First-principles data

| Formula | Space group | System | Method | Remark | Result |
|---|---|---|---|---|---|
| MoAl | #65 | - | DFT (PBE) | - | min. optical phonon freq. at Γ (imag. as negative) 78.98 cm-1 |
| SnSi3 | P3m1 | - | DFT (PBEsol) | - | min. optical phonon freq. at Γ (imag. as negative) 64.47 cm-1 |
| SnHfO$_{4}$ | #65 | +1% strain along the [001] axis, no transverse cell relaxation | PET-OMat-S (machine-learned potential) | - | min. optical phonon freq. at Γ (imag. as negative) 86.51 cm-1 |
| Ag7CuNi4Sn4 | Pm | - | MACE-MPA-0 (machine-learned potential) | - | min. optical phonon freq. at Γ (imag. as negative) 31.37 cm-1 |
| Ti2NbVSi4 | Pmm2 | - | PET-OMat-S (machine-learned potential) | - | min. optical phonon freq. at Γ (imag. as negative) 27.88 cm-1 |
| HfTiCl8 | P2 | -1.5% uniaxial strain along [001] | PBE+D3(BJ) | - | min. optical phonon freq. at Γ (imag. as negative) 45.57 cm-1; direction-averaged optical dielectric constant 3.566 |
| SnGeS2 | R-3m | - | PET-MAD-S 1.6 (machine-learned potential) | - | min. optical phonon freq. at Γ (imag. as negative) -107.4 cm-1 |
| Pb$_{2}$Al$_{2}$MnRe | #115 | - | PET-OMat-S (machine-learned potential) | - | min. optical phonon freq. at Γ (imag. as negative) 60.97 cm-1 |
| orthorhombic perovskite TiBaO$_{3}$ | - | - | DFT (PBE) | doubtful | min. optical phonon freq. at Γ (imag. as negative) -49.70 cm-1 |
| AlIn$_{2}$P$_{2}$As | #156 | - | GFN1-xTB (tight binding) | - | min. optical phonon freq. at Γ (imag. as negative) 25.18 cm-1 |
| CdMg$_{2}$PAs | #156 | lattice fixed to that of Mg$_{2}$ZnPAs | PET-OMAD-S (machine-learned potential) | - | min. optical phonon freq. at Γ (imag. as negative) 120.7 cm-1 |
| MoW$_{2}$NbS$_{8}$ | #156 | - | GFN1-xTB (tight binding) | - | min. optical phonon freq. at Γ (imag. as negative) 10.65 cm-1 |